1. Sn6Si3Ge (R3m): r²SCAN highest zone-center phonon frequency of the computed cell 360.7 cm^-1, mixing enthalpy with respect to R3m Sn3Ge2 and R3m Sn3Si2 5.616 meV/atom
2. Y2ZnIn (P4/mmm): GGA-PBEsol lowest optical-branch frequency at the BZ center (negative for an imaginary mode) 103.4 cm^-1
3. BaAlGaB2O7 (R3): r²SCAN atomic volume 15 Å3/atom
4. chalcopyrite copper indium telluride, -1% uniaxial deformation along [100]: SCAN+rVV10 E_strain 0.474 meV/atom, uniaxial normal stress (compression negative) -0.390 GPa
5. HfZr2TiO8 (Cmm2, No. 35): WC (remark: doubtful: it includes the strain energy of another functional's geometry) formation energy per atom -3.4 eV/atom
6. LiTaOsSn (F-43m): HSE theoretical direct gap E_g,dir 2.178 eV
7. Tl2Ga2AlN5 (R3m, No. 160): PET-OMAD-S (machine-learned potential) atomic volume 13 Å3/atom
8. Y2PtCu (Amm2, No. 38): PET-OMAD-S (machine-learned potential) lowest optical-branch frequency at the BZ center (negative for an imaginary mode) 103.0 cm^-1
9. NbSiAs (P4/nmm, No. 129), (110) plane strained biaxially by -2%: HSE theoretical band gap E_g 0.0 eV; vs expt.: unstrained NbSiAs (PbFCl type, P4/nmm): band gap = 0 eV (a metal, no gap)
10. WTi4 (C2/m, No. 12), in the WMo4 lattice: HSE03 theoretical band gap E_g 0.0 eV
11. KNa2Au3Sb2 (R-3m, No. 166): rMGGAC reciprocal of the direction-averaged inverse hole effective mass 0.205 m0
12. AgPtCu (P4/nmm): EAM (force field) (remark: doubtful: it relaxed to a cell whose proportions differ from the given one's by over 8%) C44 59.22 GPa, Voigt-Reuss-Hill Poisson ratio ν_VRH 0.352, polycrystalline longitudinal elastic wave velocity v_l 3.777 km/s, transverse wave speed c_T in a polycrystalline solid 1.806 km/s, elastic Debye temperature θ_D 249.8 K
13. Ta4Mo (R-3m, No. 166): r²SCAN cell parameter a 4.620 Å, unit-cell edge length c 14.19 Å, crystallographic density D_x 15.57 g/cm³, average nearest-neighbor distance 2.776 Å, shortest center-to-vertex distance in the Ta coordination polyhedron 2.750 Å, longest Ta–X distance (X = first-shell neighbor) 3.245 Å
14. LaAgSSe (R-3m, No. 166): GGA-PBEsol (remark: without LO-TO splitting) highest Γ-point phonon frequency 272 cm^-1
15. In5Ga2Sb7 (R3m, No. 160): r²SCAN crystallographic density D_x 5.558 g/cm³, average nearest-neighbor distance 2.764 Å, cell parameter a 4.553 Å, unit-cell edge length c 78.17 Å, average Sb-site bond length (4 nearest neighbors) 2.790 Å
16. YPd2CuGa2 (P-3m1, No. 164): PET-OMat-S (machine-learned potential) lowest optical-branch frequency at the BZ center (negative for an imaginary mode) 41.91 cm^-1
17. Hf2SnS4Se2 (Cm, No. 8): DFT-LDA atomic volume 22 Å3/atom
18. BiAsSe2Te (P2_1/m, No. 11), external pressure of 3 GPa: r2SCAN+D3(BJ) cell parameter a 6.947 Å, lattice parameter b 3.995 Å, unit-cell edge length c 9.674 Å, crystallographic density D_x 7.239 g/cm³, average nearest-neighbor distance 2.673 Å, average As-site bond length (3 nearest neighbors) 2.540 Å
19. scandium oxysulfide (P-3m1, No. 164): GGA-PBEsol C13 97.53 GPa, C33 245.2 GPa, C44 94.92 GPa, Voigt-Reuss-Hill Poisson ratio ν_VRH 0.277, polycrystalline longitudinal elastic wave velocity v_l 8.099 km/s, transverse wave speed c_T in a polycrystalline solid 4.497 km/s
20. LaRuIrGa2 (I-4m2, No. 119): SOGGA atomic volume 18 Å3/atom
21. Ti2VC2Si (P3m1): HSE theoretical band gap E_g 0.0 eV
22. Mg2Hg2STe3 (R3m, No. 160): MACE-MPA-0 (machine-learned potential) (remark: without LO-TO splitting) highest Γ-point phonon frequency 310 cm^-1
23. V5W3 (Cmmm, No. 65): PET-MAD-S 1.6 (machine-learned potential) lowest optical-branch frequency at the BZ center (negative for an imaginary mode) 127.4 cm^-1
24. Mg3STe2 (Imm2): r2SCAN+rVV10 conduction-band effective mass 0.23 m0
25. PbSiGe4 (Cc, No. 9): AM05 (remark: doubtful: it includes the strain energy of another functional's geometry) mixing enthalpy with respect to Imm2 PbGe2 and Imm2 SiGe2 19.40 meV/atom
26. Ac2SH4 (R-3m, No. 166): DFT-LDA elastic Debye temperature θ_D 311.1 K
27. InHS (P-1): DFT-LDA atomic volume 20 Å3/atom
28. MgZn4Se5 (I-4, No. 82): PET-OMAD-S (machine-learned potential) C44 33.91 GPa, Voigt-Reuss-Hill Poisson ratio ν_VRH 0.316, polycrystalline longitudinal elastic wave velocity v_l 4.303 km/s, transverse wave speed c_T in a polycrystalline solid 2.234 km/s, elastic Debye temperature θ_D 261.4 K
29. BaMnAs (P4/nmm, No. 129): rVV10 formation energy per atom -0.5 eV/atom
30. GaSb2BP4 (Pm, No. 6): HSE formation energy per atom -0.1 eV/atom
31. Ag2In (Cmcm, No. 63), (001) plane strained biaxially by +1.5%: GGA-PBEsol (remark: doubtful) E_strain 3.334 meV/atom
32. CsNa2LaI6 (R3, No. 146): GGA-PBEsol lowest optical-branch frequency at the BZ center (negative for an imaginary mode) 24.73 cm^-1, ⟨ε_∞⟩ 3.576, long-wavelength index of refraction (isotropic average) 1.891, birefringence (n_e − n_o) 0.004